crystal	space group	case	method	result
anatase TiO2	I41/amd	-0.5% uniaxial strain along [100]	DFT-PBEsol	median ħω of optical transitions 5.386 eV; strain-induced change in total energy 0.232 meV/atom; stress along the uniaxial loading direction (positive for tension) -1.191 GPa
CsInSe	#129	-	AM05	median ħω of optical transitions 3.197 eV
CdSnZn2O4	P2/m	-	vdW-DF2	median ħω of optical transitions 4.369 eV
LiNbCoAl	#216	under uniaxial strain of -2.4% in the [110] direction	HSE06+BSE	median ħω of optical transitions 2.608 eV
RbIF$_{6}$	#166	-	HSE06+BSE	median ħω of optical transitions 8.579 eV
orthorhombic CaZrO3	Pnma	-1.6% uniaxial strain along [010]	DFT-PBEsol	median ħω of optical transitions 7.978 eV; strain-induced change in total energy 2.766 meV/atom; stress along the uniaxial loading direction (positive for tension) -4.120 GPa
CsNa2CdF5	Immm	-	DFT-PBEsol	median ħω of optical transitions 12.72 eV
Pb$_{2}$HgO$_{2}$Cl$_{2}$	#12	biaxially strained by +1.2% in the (010) plane	rev-vdW-DF2	median ħω of optical transitions 5.852 eV; strain-induced change in total energy 0.679 meV/atom; average in-plane stress (tensile positive) 0.552 GPa
Rb$_{3}$CoH$_{6}$	#225	biaxially strained by +2.4% in the (111) plane	DFT (r2SCAN)	median ħω of optical transitions 6.874 eV; strain-induced change in total energy 2.356 meV/atom; average in-plane stress (tensile positive) 1.109 GPa
NaZrPO$_{5}$	#15	-	mBJ	median ħω of optical transitions 11.66 eV
LuSbO4	I41/amd	-	DFT-PBEsol	median ħω of optical transitions 7.729 eV
Lu$_{2}$Pb$_{2}$O$_{7}$	#227	with the lattice vectors of Lu$_{2}$Ru$_{2}$O$_{7}$	DFT (r2SCAN)	median ħω of optical transitions 8.644 eV
SrCrO$_{4}$	#62	with the lattice vectors of BaCrO$_{4}$	DFT-PBEsol	median ħω of optical transitions 6.042 eV
KCN	#9	external pressure of 1 GPa	HSE06+BSE	median ħω of optical transitions 9.761 eV
SrVSbO$_{6}$	#1	-	DFT (r2SCAN)	median ħω of optical transitions 6.455 eV
Mg$_{4}$SSe$_{2}$Te	#40	-	GW (G₀W₀@HSE06)	median ħω of optical transitions 7.731 eV